Calculated properties

At the DFT-PBEsol level, a (11-20)-oriented ordered ScAs0.5Sb0.5 surface (No. 166) (5.9 Å film) shows a surface energy of 1.38 J/m2.